Calculations on the reaction Si2Cl6* → 2 SiCl3* on Co/Si-terminated CoSi(100) precovered with 1.9 (Cp) per nm² (slab area 1.56 × 10⁻¹⁴ cm² per cell) with rev-vdW-DF2 (remark: the barrier may be far too high, as the path may not begin at the reactant's lowest pose) yield a length of the breaking Si-Si bond at the TS of 3.31 angstrom, an imaginary frequency of the transition state (magnitude, rigid slab) of 129 cm^-1, a net Bader charge of the adsorbate at the transition state of -0.99 e and a ZPE(TS) − ZPE(reactant state) of -0.04 eV.
Calculations on the reaction Si3H8* → SiH3SiH2* + SiH3* on Si-terminated C54-TiSi2(111) precovered with 3.9 (Cp) per nm² (slab area 1.82 × 10⁻¹⁴ cm² per cell) with rev-vdW-DF2 (remark: the layer has a lower arrangement that the search missed; the saddle has no imaginary mode on a rigid slab; the layer rearranges into a higher form than its reference, and a lower one may exist; DFT didn't follow the whole path) yield a length of the breaking Si-Si bond at the TS of 2.72 angstrom, a net Bader charge of the adsorbate at the transition state of -0.53 e and a ZPE(TS) − ZPE(reactant state) of -0.02 eV.